Computed values

[optB88-vdW//rev-vdW-DF2] the reaction CH3N(CH)CHCHNCH3* → CH3NCHCH* + CH3NCH* on Co/Si-terminated CoSi(100) (remark: not checked against measurements): reaction energy (each species adsorbed separately) = -0.30 eV
[rev-vdW-DF2] SiFCH3* → CH3* + SiF* on Ir(111) (remark: not checked against measurements): reaction energy (each species adsorbed separately) = -0.16 eV
[optB88-vdW//rev-vdW-DF2] CHCCHCHCCHC* → CCHCHCCHC* + CH* on Ru(10-11) (remark: not checked against measurements): reaction energy (each species adsorbed separately) = -1.24 eV
[rev-vdW-DF2] reaction Rh(MeCp)* + O* → Rh* + cyclo[C(CH3)(O)CHCHCHCH]* on Rh(211) (remark: this method puts whole depositions too far uphill): reaction energy (each species adsorbed separately) = 1.00 eV
[RPBE//rev-vdW-DF2] the reaction CH3CHCH* → CH2CHCH* + H* on Al/Co-terminated CoAl(110) (remark: not checked against measurements): reaction energy (each species adsorbed separately) = 0.12 eV
[rev-vdW-DF2//r2SCAN+rVV10] α-cristobalite SiO2(101) with 4.9 Q³ silanols per nm², reaction O-H* + SiMe3(NMe2) → O-SiMe3* + HNMe2 (SiMe3(NMe2) = (dimethylamino)trimethylsilane), 1.63 nm² surface unit cell (remark: not checked against measurements): reaction energy (from the separated reactants to the adsorbed products) = -1.07 eV, reaction energy (from the separated reactants to the separated products) = -0.83 eV, desorption energy of the gaseous product = 0.23 eV
[r2SCAN+rVV10//rev-vdW-DF2] step in which adsorbed MoO(C2H5)F3 and adsorbed H react to give adsorbed MoOF3 and adsorbed C2H6 on Mo(110) (remark: this method puts whole depositions too far uphill): reaction energy (each species adsorbed separately) = 0.29 eV
[rev-vdW-DF2//r2SCAN+rVV10] hydroxylated monoclinic ZrO2(-111), with 4.5 bridging OH per nm², reaction [C4H9S]* + HfCl4 → Cl* + [C4H9S]HfCl3 at a full inhibitor layer of butanethiol (bound by BuSH + OH* → C4H9S* + H2O; 3.0 per nm²), 1.33 nm² cell (remark: not checked against measurements): reaction energy (from the separated reactants to the separated products) = 0.79 eV
[optB88-vdW//rev-vdW-DF2] the reaction MoCl* → Mo* + Cl* on Si-terminated Mo3Si(110) (remark: this method puts whole depositions too far uphill): reaction energy (each species adsorbed separately) = 0.93 eV
[rev-vdW-DF2] decomposition of chemisorbed or physisorbed AlH(CH3)Cl to surface-bound Al(CH3)Cl and H on Al/Ni-terminated NiAl(110) (remark: this method puts whole depositions too far uphill): reaction energy (each species adsorbed separately) = -0.09 eV
[rev-vdW-DF2//r2SCAN+rVV10] amorphous Al2O3 with 7.2 OH/nm², reaction [C6H6N]* + MoOF4 → F* + [C6H6N]MoOF3 at a full inhibitor layer of aniline (bound by aniline + OH* → C6H6N* + H2O; 4.5 per nm²), 1.11 nm² surface unit cell (remark: not checked against measurements; in the adsorbed product the ligand only bridges to the surface; one patch of a glass that a learned potential made; the slab has a lower form): reaction energy (from the separated reactants to the adsorbed products) = -0.17 eV
[RPBE//rev-vdW-DF2] the reaction SiH3CH3* → CH3* + SiH3* on Si-terminated IrSi(011) (axes b < a < c) precovered with 3.2 (Cp) per nm², 1.57 nm² cell (remark: not checked against measurements): reaction energy (each species adsorbed separately) = -0.63 eV
[rev-vdW-DF2] Si2H6* + Cl* → SiH3SiH2* + HCl* on the Si-terminated C49-TiSi2(021) surface (lattice parameters a < c < b) (remark: not checked against measurements): reaction energy (each species adsorbed separately) = 0.45 eV
[r2SCAN+rVV10] bare TiN(100), reaction [C5H7O2]* + Mo(PhEt)2 → [C5H7O2]Mo(PhEt)* + PhEt (Mo(PhEt)2 = bis(ethylbenzene)molybdenum) at a full inhibitor layer of acetylacetone (enol) (bound by Hacac → C5H7O2* + ½ H2; 3.4 per nm²), 1.78 nm² cell (remark: not checked against measurements; the separated products may be too high): reaction energy (from the separated reactants to the separated products) = 1.47 eV
[RPBE//rev-vdW-DF2] the reaction AlH3Cl* → AlH2Cl* + H* on W(110) (remark: this method puts whole depositions too far uphill): reaction energy (each species adsorbed separately) = -0.24 eV
[r2SCAN+rVV10] bare monoclinic HfO2(001), etch step CCl4(g) → CCl3 (near the surface, with no covalent bond to it) + Cl (on 2 Hf), where the CCl3 is held as a cation (CCl4 breaking its C-Cl bond), 1.06 nm² cell (remark: not checked against measurements; the product is barely a minimum; the surface is metastable, as it has a lower form): reaction energy (from the separated reactants to the product) = -0.18 eV